Crystal	System	Theory	Ge-F Wiberg bond order (bond to the leaving group)	Intrinsic atomic orbital charge on the central Ge [e]	Intrinsic atomic orbital charge on the leaving F [e]	Ge-F Wiberg bond order (forming bond)
the first transition state in the aqueous cleavage of the Ge-F bond of Ge(OH)3-F by HF with H3O⁺	3 further explicit waters, etchant at 1 mol/L, its parts already together, associative path; at this point: Ge-F forms and H transfer	ωB97M-V/SMD//B3LYP-D4	0.61	1.85	-0.58	0.10